Computed values

When Ru on the Ti site at the (011) twin boundary in C54 TiSi₂ (A = 1.13 nm² per solute, unit cell set with c > b > a) is calculated with r2SCAN meta-GGA (remark: not checked against measurements), the segregation energy from a substitutional site in bulk TiSi2 (negative if bound) (most stable site) is 0.09 eV.

We ran RPBE on P substituting for Ti at the coincidence interface of C54 TiSi2(001) with Ti-terminated TiN(111) (a single solute atom per 1.38 nm², 7:19 in-plane cell ratio, misoriented by 4.2°, TiN strained -3.1%/-3.6%, shortest axis taken as a and longest as c) (remark: not checked against measurements; an idealized interface, with no sites tried inside the TiN; the host has moments that may be an artifact; the interface was relaxed in a higher electronic state) and found that its segregation energy from a substitutional site in bulk TiSi2 (negative if bound) (most stable site) is -3.30 eV.

We ran RPBE on P substituting for Ti at the coincidence interface of C54 TiSi2(001) with Si-terminated 3C-SiC(111) (a single solute atom per 0.59 nm², 3:7 in-plane cell ratio, misoriented by 10.7°, SiC strained 1.6%/1%, shortest axis taken as a and longest as c) (remark: not checked against measurements; an idealized interface, with no sites tried inside the SiC; the two sides sheared, so it depends on the coverage; the solute relaxes over 1 Å off that site) and found that its segregation energy from a substitutional site in bulk TiSi2 (negative if bound) (most stable site) is -2.54 eV.

We ran RPBE on S substituting for Si at the metastable form of the coincidence interface of C54 TiSi2(001) with N-terminated wurtzite AlN(000-1) (one solute atom per 0.79 nm², matched at 4:9 surface cells, rotated by 0.1°, AlN strained by 2.5% and 1.9%, with a the shortest axis and c the longest) (remark: not checked against measurements; an idealized interface, with no sites tried inside the AlN; the clean interface may be only metastable; the solute relaxes over 1 Å off that site) and found that its segregation energy from a substitutional site in bulk TiSi2 (negative if bound) (most stable site) is -0.62 eV.